C1 Pb2 Si5 [Cmm2]
functional: LAK
calculated band gap: 0.0 eV

Fr4K2I5Br [C2/m]
functional: PBEsol
mean electronic relative permittivity: 2.954
long-wavelength refractive index (mean over directions): 1.719

Bi2 Ca1 Mg1 Rb2 [P$\bar{4}$m2]
functional: PET-OMat-S (machine-learned potential)
remark: without LO-TO splitting
highest zone-center phonon: 193 cm-1

Ag1 Au2 Sb2 Sn1 [P$\bar{4}$m2]
functional: r2SCAN
density: 9.816 g/cm³
mean distance to the nearest neighbour: 2.874 Å
lattice constant a: 4.625 Å
lattice constant c: 6.833 Å
mean distance from the Sb site to its 10 nearest neighbours: 3.142 Å